* monoclinic Ca5Cu (No. 12): r2SCAN shortest Ca–Cu distance 2.97 Å, first-neighbor distance r(Ca–Ca) 3.55 Å
* Ca4Al5Si6 (Cmc21): r2SCAN first-neighbor distance r(Si–Si) 2.41 Å, shortest Al–Si distance 2.46 Å, shortest Ca–Si distance 2.96 Å
* trigonal Sc3Pt2Zn (No. 164): r2SCAN shortest Sc–Pt distance 2.76 Å, shortest Sc–Zn distance 2.86 Å
* monoclinic Cs2ZnBr4 (No. 11): r2SCAN+rVV10 shortest Zn–Br distance 2.39 Å, shortest Cs–Br distance 3.52 Å
* orthorhombic C4H4CuO6 (No. 18): r2SCAN+rVV10 shortest H–O distance 0.97 Å, shortest H–C distance 1.09 Å, shortest C–O distance 1.23 Å, shortest Cu–O distance 1.92 Å
* orthorhombic CaY2Ge4O12 (No. 67): r2SCAN shortest Ge–O distance 1.71 Å, shortest Y–O distance 2.20 Å, shortest Ca–O distance 2.27 Å
* Rb2U2SnSe6 (C2/m): r2SCAN+rVV10 shortest U–Se distance 2.84 Å, shortest Sn–Se distance 3.01 Å, shortest Rb–Se distance 3.44 Å
* monoclinic dimethylarsinic acid (C2H7AsO2): r2SCAN+rVV10 shortest H–O distance 1.03 Å, shortest C–H distance 1.09 Å, shortest As–O distance 1.67 Å
* monoclinic RbTl2BrF2 (No. 11): r2SCAN+rVV10 shortest Tl–F distance 2.38 Å, shortest Rb–F distance 2.72 Å, shortest Tl–Br distance 3.08 Å
* RbNaCuF6 (Ima2): r2SCAN shortest Cu–F distance 1.79 Å, shortest Na–F distance 2.19 Å, shortest Rb–F distance 2.71 Å
* orthorhombic CaNiAl4 (No. 63): r2SCAN shortest Ni–Al distance 2.30 Å, first-neighbor distance r(Al–Al) 2.60 Å, shortest Ca–Al distance 3.06 Å
* trigonal ordered Ba0.5Ca0.5PtAs (No. 164): r2SCAN shortest Pt–As distance 2.46 Å, shortest Ca–Pt distance 3.19 Å, shortest Ba–As distance 3.44 Å